DFT results

Q: What does PBE give for MgCu2TiO4 (P-6m2) (remark: doubtful)?
A: The density of states N(E) averaged over approximately EF ± 0.2 eV is 0.429 states/eV per atom and the maximum spin magnetic moment on a single atom is 0.182 Bohr magnetons.

Task: estimate the r2SCAN result for a two-dimensional (2D) nanosheet of Mo2ReS3Se3 (-1.5% biaxial strain in its plane) (remark: doubtful: the average over energy may be far from the value at the Fermi level itself, and can even change the other way).
Answer: density of states N(E) averaged over approximately EF ± 0.2 eV 0.654 states/eV per atom

Q: What does vdW-DF2 give for KVS2 (#160)?
A: The density of states N(E) averaged over approximately EF ± 0.2 eV is 1.038 states/eV per atom, the mean Fermi speed is 0.793 10⁵ m/s, the near-EF spin polarization is 100 % and the maximum spin magnetic moment on a single atom is 2.024 Bohr magnetons.

Q: What does PBEsol give for Ti7Nb2 (#187)?
A: The density of states N(E) averaged over approximately EF ± 0.2 eV is 1.304 states/eV per atom.